{"compound": "Si", "space_group": "Fd-3m, no. 227", "system": "cleavage fracture along a (111) sheet of Fe_i defects, 1.95 Fe per nm² or 1 per 4 primitive cells of the plane, neutral cell, cut between atomic planes 2.36 Å apart", "method": "PBEsol on rescaled r2SCAN geometries", "remark": "not checked against measurements", "change in unrelaxed cleavage energy per Fe atom with respect to the pristine crystal [eV]": -0.53, "maximum traction under rigid separation (estimated at the r2SCAN peak-traction opening) [GPa]": 19.8, "relative change in cohesive strength vs. the pure crystal (estimated at the r2SCAN peak-stress separation) [%]": -7.5}